DFT results

When In on Ga's site next to Mn on Ga's site in wurtzite GaN [P63mc] (charge +2, spin 1, about C1 symmetry, nucleus: Ga with 4 N at 1.92 to 2.04 Å, 3.19 Å from the atom with the most spin) is calculated with r2SCAN on HSE06 geometries (remark: the isotropic part lacks core polarization; in a test radical the isotropic part was over 25% off the all-electron value), the ⁶⁹Ga isotropic hyperfine coupling is 27.6 MHz and the b(⁶⁹Ga) (axial hf term, A∥ = a + 2b) is 2.03 MHz.